Q: What does HSE06 hybrid DFT give for an α-Mg3Bi2(10-11) slab (terminated by Mg over Bi, from the bulk band edges)?
A: The electron affinity is 3.4 eV.